Simulation summary

compound	space group	case	functional	remark	result
Ca2SCl2	R-3m	sheet, 3 layers	TASK	-	ionization potential 7.5 eV
SnAu₂BaSb	I4̄m2, tetragonal	neutral antimony on the tin site (Sb_Sn), 25-atom cell	DFT (PBEsol)	-	average DOS within approximately ±0.4 eV of the Fermi level 0.400 states/eV per atom
ordered Mg₀.₄Cd₀.₂Zn₀.₄Se	Imm2, orthorhombic	antimony on the selenium site (Sb_Se) (next to 3 Mg and 1 Zn), 10% Sb	mBEEF	doubtful: the moment doesn't fit the electron count, so bands are partly filled on this k-mesh	calculated maximum bandgap in the neighbourhood of the Fermi energy 1.068 eV; calculated highest occupied to lowest unoccupied eigenvalue gap 0.000 eV
Al₃Ir	P6₃/mmc, hexagonal	mercury on the aluminum site (Hg_Al) (3-fold site), 1.85% Hg	r2SCAN+rVV10	-	average DOS within approximately ±0.4 eV of the Fermi level 0.178 states/eV per atom
NpOI	P4/nmm, tetragonal	nanosheet, 1 layer	r2SCAN+D3(BJ)	-	formation energy -2.6 eV per atom
VWS₃Se	Imm2, orthorhombic	neutral selenium on the tungsten site (Se_W), 24-atom cell	r2SCAN+D3(BJ)	-	average DOS within approximately ±0.4 eV of the Fermi level 0.258 states/eV per atom; DOS spin polarization near E_F -25.31 %; net spin magnetic moment per cell 3.903 μ_B; largest atomic spin magnetic moment 1.008 μ_B
Ta2Mo2CN3	P3m1	-	PET-OMat-S (machine-learned potential)	-	Hill shear modulus 184.9 GPa; Hill-averaged Young's modulus 465.5 GPa; c11 492.6 GPa; c12 194.6 GPa; c13 219.9 GPa; c33 675.9 GPa
Hf2Fe2Zn	P4/mbm	-	HSE06 hybrid DFT	-	average DOS within approximately ±0.4 eV of the Fermi level 0.585 states/eV per atom; DOS spin polarization near E_F 10.62 %; largest atomic spin magnetic moment 2.686 μ_B
Sn₄AsTe₂S	P2/m, monoclinic	neutral tin self-interstitial (Snᵢ), 32-atom cell	DFT (PBEsol)	-	average DOS within approximately ±0.4 eV of the Fermi level 0.281 states/eV per atom
LiSnBr3	Cmc21	sheet, 1 layer	rev-vdW-DF2	-	electron affinity χ 3.9 eV
Al₂Pd₃Ca	P6/mmm, hexagonal	-	r2SCAN meta-GGA	-	K_0 116 GPa
Hf6NbC4N3	Cm	neutral N-on-C antisite (site 1 of 4), 42-atom cell	r2SCAN meta-GGA	-	average DOS within approximately ±0.4 eV of the Fermi level 0.206 states/eV per atom